Computed values

r2SCAN molecular dynamics run on F/Si(100) at a coverage of 8.5 atoms/nm² (starting from the clean p(2×2) buckled-dimer surface), one impact of a neutral 25 eV Ar atom, vertical incidence, aimed 0.1 Å from the highest Si, line passing 0.78 Å from an F at z = +1.4 Å and 0.10 Å from an Si at z = 0 (z up from the top), slab 0 K (remark: not checked against measurements; one trajectory, not a mean) finished: number of ruptured slab bonds left unhealed between the remaining atoms after relaxation = 2, newly formed bond count in the slab among the atoms that remain, after relaxation = 2
optB88-vdW//rev-vdW-DF2 run on SiH2CH3 adsorbed on Ni-terminated δ-Ni2Si(100) (axes b < a < c) precovered with 22.9 Ni per nm², 1.05 nm² cell (remark: the same calculation in rev-vdW-DF2 missed its lab check on clean surfaces) finished: formation energy relative to CH₄(g), SiH₄(g) and H₂(g) = -2.01 eV, coverage-induced change in adsorption energy from the clean surface (positive if weaker) = -0.48 eV